Simulation summary

Crystal; Space group; System; Theory; Remark; Result; experiment
tetragonal In₂Ga₅N₇; I-4m2, no. 119; -; HSE03+SOC; -; theoretical electronic band gap 1.66 eV; -
Co4N; Pm-3m; +1.6% biaxial strain in the (001) plane; GGA-PBEsol; -; net magnetic moment μ 1.25 Bohr magnetons per atom; -
monoclinic ordered Rb₀.₇₅Na₀.₂₅I₂; Cm, no. 8; -; r²SCAN; -; heat of formation -1.25 eV/atom; -
Mg6GeO8; Fm-3m; -; r2SCAN+D3(BJ)-ATM; -; m_e* 0.38 m_0; -
Al2CO; I-42d; -; PET-OMAD-S (machine-learned potential); -; incompressibility 158 GPa; -
monoclinic Ba₂TiSnO₆; C2/m, no. 12; lattice parameters set to Ba₂PbSnO₆ values; HSE06+BSE; -; refractive index at 589 nm including excitonic effects 2.389; -
orthorhombic Rh₅Sn; Cmmm, no. 65; -; GGA-PBEsol; doubtful: it relaxed to a cell whose proportions differ from the given one's by over 8%; mean density of states in a window of roughly ±0.4 eV centred on E_F 1.182 states/eV per atom; -
orthorhombic AgAlO₂; Pna2₁, no. 33; -; GGA-PBEsol; -; lowest Γ-point phonon frequency excluding acoustic modes (imaginary reported as negative) 46.22 cm-1; -
orthorhombic MgGa₂O₄; Cmcm, no. 63; -; MACE-MPA-0+D3(BJ) (machine-learned potential); -; incompressibility 188 GPa; MgGa2O4 (spinel, Fd-3m): bulk modulus 192 GPa (single crystal, 298 K, calculated from measured stiffnesses)
monoclinic TiNbGe₂Si₂; C2, no. 5; -; HSEsol; -; theoretical electronic band gap 0.00 eV; -
orthorhombic Mg₂LaYSc₂Pt₄; C222, no. 21; -; GGA-PBEsol; -; "mean density of states in a window of roughly ±0.4 eV centred on E_F 0.703 states/eV per atom; highest zone-center phonon frequency of the computed cell 346.3 cm-1; enthalpy of mixing ΔH_mix from the I-4m2 end members MgLaScPt₂ and MgYScPt₂ -0.229 meV atom⁻¹"; -
tetragonal ScYInGa; P4mm, no. 99; -; GGA-PBEsol; -; "mean ρ_0 × λ over crystal directions 19.25 10⁻¹⁶ Ω m²; basal-plane resistivity scaling figure of merit (ρ_0λ) 19.06 10⁻¹⁶ Ω m²; c-axis resistivity–mean free path product 19.64 10⁻¹⁶ Ω m²; polycrystalline Poisson's ratio ν (Hill average) 0.325; polycrystalline longitudinal sound velocity 4.268 km/s; isotropic aggregate V_S 2.172 km/s"; -